Computed values

Within r2SCAN+rVV10, monoclinic Ag2PS5 (Cm, #8) is found to have an intraband plasma frequency of 2.06 eV, an rms Fermi velocity ⟨v_F²⟩^(1/2) of 3.27 ×10⁵ m/s, a figure of merit ρ0λ of 39.5 ×10⁻¹⁶ Ω m², a ħω_p,min of 0.61 eV, an ωp,max of 2.60 eV and a product of resistivity and electron mean free path along the most favourable axis of 24.4 ×10⁻¹⁶ Ω m². Within r2SCAN meta-GGA, D03 Ta3W is found to have an intraband plasma frequency of 8.36 eV, an rms Fermi velocity ⟨v_F²⟩^(1/2) of 6.93 ×10⁵ m/s and a figure of merit ρ0λ of 5.09 ×10⁻¹⁶ Ω m². Within r2SCAN meta-GGA, hexagonal RuNb4S8 (P63/mmc, #194) is found to have an intraband plasma frequency of 1.63 eV, an rms Fermi velocity ⟨v_F²⟩^(1/2) of 2.65 ×10⁵ m/s, a figure of merit ρ0λ of 50.7 ×10⁻¹⁶ Ω m², a ħω_p,min of 1.46 eV, an ωp,max of 1.92 eV and a product of resistivity and electron mean free path along the most favourable axis of 40.2 ×10⁻¹⁶ Ω m². Within r2SCAN meta-GGA, orthorhombic NbMnP2 (Pnma, #62) is found to have an intraband plasma frequency of 1.28 eV, an rms Fermi velocity ⟨v_F²⟩^(1/2) of 1.76 ×10⁵ m/s, a figure of merit ρ0λ of 57.7 ×10⁻¹⁶ Ω m², a ħω_p,min of 0.90 eV, an ωp,max of 1.53 eV and a product of resistivity and electron mean free path along the most favourable axis of 42.6 ×10⁻¹⁶ Ω m². BaBi4O6Cl2 (I4/mmm) was studied in r2SCAN+rVV10, where its intraband plasma frequency equals 0.81 eV, its rms Fermi velocity ⟨v_F²⟩^(1/2) equals 2.35 ×10⁵ m/s, its figure of merit ρ0λ equals 233 ×10⁻¹⁶ Ω m², its ħω_p,min equals 0.17 eV, its ωp,max equals 0.99 eV and its product of resistivity and electron mean free path along the most favourable axis equals 157 ×10⁻¹⁶ Ω m². Within r2SCAN meta-GGA, tetragonal VFe3Ni4 (I4/mmm, #139) is found to have an intraband plasma frequency of 4.65 eV, an rms Fermi velocity ⟨v_F²⟩^(1/2) of 4.27 ×10⁵ m/s, a figure of merit ρ0λ of 10.5 ×10⁻¹⁶ Ω m², a ħω_p,min of 3.57 eV, an ωp,max of 5.10 eV and a product of resistivity and electron mean free path along the most favourable axis of 8.81 ×10⁻¹⁶ Ω m². Within r2SCAN+rVV10, monoclinic La6Sn2BiSe3 (C2/m, #12) is found to have an intraband plasma frequency of 2.51 eV, an rms Fermi velocity ⟨v_F²⟩^(1/2) of 5.51 ×10⁵ m/s, a figure of merit ρ0λ of 43.6 ×10⁻¹⁶ Ω m², a ħω_p,min of 2.23 eV, an ωp,max of 2.70 eV and a product of resistivity and electron mean free path along the most favourable axis of 38.1 ×10⁻¹⁶ Ω m². Pr3Pt2 (R-3) was studied in r2SCAN meta-GGA, where its intraband plasma frequency equals 2.09 eV, its rms Fermi velocity ⟨v_F²⟩^(1/2) equals 2.21 ×10⁵ m/s, its figure of merit ρ0λ equals 27.3 ×10⁻¹⁶ Ω m², its ħω_p,min equals 2.07 eV, its ωp,max equals 2.10 eV and its product of resistivity and electron mean free path along the most favourable axis equals 27.0 ×10⁻¹⁶ Ω m².